PBE+D3(BJ) run on CaAl2PbSi (P3m1) (remark: doubtful: it includes the strain energy of another functional's geometry) finished: E_f = -0.1 eV atom⁻¹
GGA-PBE run on orthorhombic ordered W0.5Mo0.5 (Cmmm, #65) (remark: doubtful: it includes the strain energy of another functional's geometry) finished: E_f = 0.0 eV atom⁻¹